First-principles data

According to r²SCAN+rVV10, the hafnium molybdenum oxide HfMoO5 (P2_1/c, no. 14) (NM calculation) has a computed bandgap of 0.0 eV. According to r2SCAN meta-GGA, the copper indium telluride Cu5InTe4 (P1, no. 1) has a computed bandgap of 0.0 eV.